First-principles data

clean (110) surface of tungsten in comparison with amorphous HfO2 bearing 6.7 OH per square nanometer, initial uptake of tetrakis(dimethylamido)hafnium after the inhibitor trimethoxy(propyl)silane (100 Pa; a full layer wherever it stays), gas-phase precursor at a pressure of 10 Pa by transition-state theory on r²SCAN+rVV10 (no better than guessing on published processes) (remark: this method missed its lab check on sticking probabilities; first steps on ideal surfaces, not a film's selectivity; one patch of a glass that a learned potential made; the limits are for a further step that takes 1 s or no time; this approach missed its lab check on selectivity) -> lower bound on the base-10 logarithm of the uptake rate on W(110) relative to HfO2 at 150 °C -1.4, upper limit of the log10 uptake-rate ratio W(110)/HfO2 at 150 °C 10.4